Computed values

The (10-10) surface of HfTiN2 (P-3m1) (7.9 Å film) was studied in RPBE (remark: doubtful: it includes the strain energy of another functional's geometry), where its surface energy per unit area equals 1.57 J/m².
The (112̄0) surface of BiTlSeTe (R3m) (6.6 Å film) was studied in PET-MAD-S 1.6 (machine-learned potential), where its surface energy per unit area equals 0.46 J/m².
Within LDA, the (11-20) surface of PbSiC2 (P3m1) (6.8 Å film) is found to have a surface energy per unit area of 1.33 J/m².
Within SevenNet-0 (machine-learned potential), the (101) surface of L10-ordered GaMn (13.1 Å film) is found to have a surface energy per unit area of 1.24 J/m².
The (001) surface of WTi₂Si₆ (C222) (12.9 Å film) was studied in r2SCAN (remark: doubtful: it includes the strain energy of another functional's geometry), where its surface energy per unit area equals 2.08 J/m².
The (101) surface of CuO (P4₂/mmc) (5.0 Å film) was studied in r2SCAN (remark: doubtful: it includes the strain energy of another functional's geometry), where its surface energy per unit area equals 0.66 J/m².
Within LDA, the (111) surface of antifluorite K₂Se (4.3 Å film) is found to have a surface energy per unit area of 0.22 J/m².
The (100) surface of β-Ga₂O₃ (C2/m) (18.2 Å film) was studied in r2SCAN (remark: doubtful: it includes the strain energy of another functional's geometry), where its surface energy per unit area equals 0.77 J/m².
The (010) surface of AlGaS₃ (Cc) (12.8 Å film) was studied in PBEsol, where its surface energy per unit area equals 0.51 J/m².
Within PBEsol, the (112̄0) surface of HgCdSSe (R3m) (6.4 Å film) is found to have a surface energy per unit area of 0.31 J/m².
Within PBEsol, the (010) surface of arsenopyrite (FeAsS) (5.6 Å film) (remark: doubtful) is found to have a surface energy per unit area of 1.44 J/m².
The (112̄0) surface of ZnSiN₂ (R3m) (6.1 Å film) was studied in optB88-vdW (remark: doubtful: it includes the strain energy of another functional's geometry), where its surface energy per unit area equals 1.51 J/m².
Within PBE, the (100) surface of CaSrO4 (I422) (9.7 Å film) (remark: doubtful: it includes the strain energy of another functional's geometry) is found to have a surface energy per unit area of 0.89 J/m².
Within PBEsol, the (112̄0) surface of AlLiS₂ (P3m1) (9.4 Å film) is found to have a surface energy per unit area of 0.33 J/m².
Within SevenNet-l3i5 (machine-learned potential), the (101̄0) surface of In₃Ni₂ (P3̄m1) (11.3 Å film) is found to have a surface energy per unit area of 0.95 J/m².
The (100) surface of Cd₅SSe₄ (Imm2) (8.7 Å film) was studied in PBE+D3(BJ) (remark: doubtful: it includes the strain energy of another functional's geometry), where its surface energy per unit area equals 0.52 J/m².
The (001) surface of rock-salt HfC (11.4 Å film) was studied in PET-OMAD-S (machine-learned potential), where its surface energy per unit area equals 1.91 J/m². Experimentally, HfC (phase not stated) has a mean surface energy of 2.13 J/m² (1723 K, multiphase equilibrium).
Within vdW-DF-C09, the (010) surface of Si₅C₃ (Cm) (4.8 Å film) (remark: doubtful: it includes the strain energy of another functional's geometry) is found to have a surface energy per unit area of 1.56 J/m².
The (001) surface of orthorhombic NiGe (Pnma) (5.8 Å film) was studied in PBE, where its surface energy per unit area equals 1.31 J/m².
The (010) surface of MnP-type PdGe (Pnma) (7.2 Å film) was studied in PBEsol, where its surface energy per unit area equals 1.37 J/m².
The (010) surface of Al₂GaInSb₄ (Cm) (6.6 Å film) was studied in LAK (remark: doubtful: it includes the strain energy of another functional's geometry), where its surface energy per unit area equals 0.57 J/m².
The (100) surface of Ni₂CoSi₆ (I4/mmm) (7.6 Å film) was studied in PBE (remark: doubtful: it includes the strain energy of another functional's geometry), where its surface energy per unit area equals 1.40 J/m².
Within r2SCAN, the (112̄0) surface of AlInZnO₄ (R3m) (6.6 Å film) is found to have a surface energy per unit area of 1.27 J/m².
Within PET-MAD-S 1.6 (machine-learned potential), the (11-20) surface of AuPdSn2 (P-3m1) (8.4 Å film) is found to have a surface energy per unit area of 0.90 J/m².